First-principles data

At the r²SCAN level, a single F atom inserted into amorphous Ru₇₀Ta₃₀ (in one cell, at the highest saddle of the easiest endless path, with nearby atoms Ru 2.06, Ta 2.07, Ru 2.17, Ta 2.61 Å away) (remark: a learned potential made the glass) shows a F imaginary frequency, lowest of 3 modes, frozen-host approximation of 171 cm^-1, a F vibrational frequency (host atoms fixed, middle of three modes) of 410 cm^-1 and a vibration frequency of the stiffest of the three fluorine modes in a static host of 449 cm^-1.